Calculated properties

tetragonal K₂NbVO₆ (space group P4/mmm, No. 123) by PBE+U → maximum local spin moment 0.000 μ_B
hexagonal Ni₆BSi₂ (space group P6̄2m, No. 189), +1% biaxial strain in the (0001) plane by DFT (PBE) → relative change in the (0001) interplanar spacing -1.631 %
tetragonal Na₂Li₃F₅ (space group I4/mmm, No. 139), +3% biaxial strain in the (001) plane, other dimensions held by PW91 (remark: doubtful) → directionally averaged hole effective mass (harmonic mean) 3.485 m₀
Pb4SnS2Te3 (space group C2/m), +1% biaxial strain in the (001) plane by DFT (PBEsol) → volume 30.3 Å3/atom
tetragonal SrCaCu₂O₄ (space group P4/mmm, No. 123), +1% biaxial strain in the (001) plane, other dimensions held by DFT (PBEsol) → mean nearest-neighbour (NN) spacing 2.097 Å, min. Ca–1NN distance 2.490 Å, distance from Ca to its farthest first-shell neighbor 2.490 Å
cubic Mg₄SnSiO₈ (space group F4̄3m, No. 216), -1.5% biaxial strain in the (001) plane by r2SCAN meta-GGA → electron band mass 0.35 m₀
rhombohedral InGa₂AlS₆ (space group R3, No. 146) by DFT (PBEsol) → enthalpy of formation -0.69 eV per atom
orthorhombic Sc₂PbS₄ (space group Pnma, No. 62), +2% uniaxial strain along [001] by DFT (PBE) → E_strain 2.289 meV/atom, σ (uniaxial, tension positive) 1.737 GPa